First-principles data

Q: What does r2SCAN, of the electrons alone, at long wavelengths give for SrHfN2 (P4/nmm)?
A: The refractive index is 2.446 and the birefringence is 0.037.

Task: estimate the r2SCAN, of the electrons alone, at long wavelengths result for LiMgF3 (Pnma).
Answer: refractive index 1.404 and birefringence 0.001